At the r²SCAN on HSE06 geometries level, an Y_Zr center in monoclinic ZrO2 (space group P21/c, no. 14) (charge 0, spin 1/2, about C1 symmetry, nucleus: O with 2 Zr at 2.17 to 2.19 Å and 1 Y at 2.37 Å, with the most spin) (remark: a lower, rearranged state exists) shows a ¹⁷O NQCC of -12.1 MHz and a spin density integrated over the atom's Voronoi cell of 0.682 electrons. According to hybrid DFT (HSE06), the (O_i–Zr_Hf) defect complex in orthorhombic HfO2 (space group Pca21, no. 29) (charge +1, spin 1/2, about C1 symmetry, nucleus: O with 1 O at 1.31 Å, 1 Hf at 2.14 Å and 1 Zr at 2.20 Å, part of the defect and with the most spin) (remark: this charge is never the stable one; the electron may be partly the host's own; the sign means little, as η is near 1) has a ¹⁷O NQCC of -12.8 MHz and a quadrupole asymmetry parameter of 0.98.